| Compound | Case | Method | Remark | Result |
|---|---|---|---|---|
| amorphous InGaZnO4 | O atom (neighbours In at 2.05 Å (which has 5 O), In at 2.10 Å (5 O), In at 2.15 Å (5 O)), defect-free, quenched sample 4, 1 eV broadening, energy scale calibrated to ZnO's measured peak | r²SCAN with half a core hole | not checked against measurements; a learned potential made the glass | peak absorption cross section at the oxygen K edge (1st peak out of 5) 1.10 Mb; cross section at the 2nd of 5 maxima in the O K-edge NEXAFS 0.88 Mb; O K-edge XANES peak cross-section (peak 3 of 5) 0.80 Mb; cross section at the 4th of 5 maxima in the O K-edge XANES 0.71 Mb; cross section at the 5th of 5 maxima in the O K-edge XANES 0.51 Mb |
| a-GaZnO (Ga:Zn = 5:1) | O atom (of a hydroxyl; neighbours Ga at 1.85 Å (which has 4 O), Zn at 2.01 Å (5 O); H at 0.966 Å; 0.97 Å from the defect) at interstitial H (charge +1; as a hydroxyl; nearest metals Ga at 2.5 Å, Zn at 2.6 Å, Ga at 2.8 Å, Ga at 3.4 Å and Zn at 3.5 Å), 1 eV broadening, energy scale calibrated to ZnO's measured peak | LAK with a full core hole on r²SCAN geometries | not checked against measurements; a learned potential made the glass; includes a lasting rearrangement of the glass | peak absorption cross section at the oxygen K edge (1st peak out of 4) 1.22 Mb; cross section at the 2nd of 4 maxima in the O K-edge NEXAFS 1.13 Mb; O K-edge XANES peak cross-section (peak 3 of 4) 0.49 Mb; cross section at the 4th of 4 maxima in the O K-edge XANES 0.46 Mb |
| a-InGaZnO (In:Ga:Zn = 2:1:3) | O atom (neighbours Zn at 2.08 Å (which has 4 O), In at 2.11 Å (4 O), In at 2.11 Å (5 O), In at 2.35 Å (6 O); 1.98 Å from the defect) at an O vacancy (charge +2; the missing O was bonded to 2 In and 2 Zn; nearest metals Zn at 2.1 Å, In at 2.3 Å, In at 2.3 Å, Zn at 2.4 Å and Zn at 3.5 Å), 1 eV broadening, energy scale calibrated to ZnO's measured peak | LAK with a full core hole on r²SCAN geometries | not checked against measurements; a learned potential made the glass | peak absorption cross section at the oxygen K edge (1st peak out of 4) 0.88 Mb; cross section at the 2nd of 4 maxima in the O K-edge NEXAFS 0.73 Mb; O K-edge XANES peak cross-section (peak 3 of 4) 0.58 Mb; cross section at the 4th of 4 maxima in the O K-edge XANES 0.50 Mb |
| amorphous In-Ga-Zn oxide (In:Ga:Zn = 3:2:1) | O atom (neighbours Ga at 1.86 Å (which has 4 O), In at 2.19 Å (6 O), In at 2.36 Å (6 O), In at 2.54 Å (6 O)), defect-free, quenched sample 8, 1 eV broadening, energy scale calibrated to ZnO's measured peak | r²SCAN with half a core hole | not checked against measurements; a learned potential made the glass | peak absorption cross section at the oxygen K edge (1st peak out of 3) 0.93 Mb; cross section at the 2nd of 3 maxima in the O K-edge NEXAFS 1.30 Mb; O K-edge XANES peak cross-section (peak 3 of 3) 0.46 Mb |
| amorphous Ga$_2$O$_3$ (a-Ga$_2$O$_3$) | O atom (neighbours Ga at 1.81 Å (which has 4 O), Ga at 1.91 Å (6 O), Ga at 1.95 Å (5 O)), defect-free, quenched sample 5, 1 eV broadening, energy scale calibrated to ZnO's measured peak | LAK with a full core hole on r²SCAN geometries | not checked against measurements; a learned potential made the glass | peak absorption cross section at the oxygen K edge (1st peak out of 3) 1.04 Mb; cross section at the 2nd of 3 maxima in the O K-edge NEXAFS 0.82 Mb; O K-edge XANES peak cross-section (peak 3 of 3) 0.71 Mb |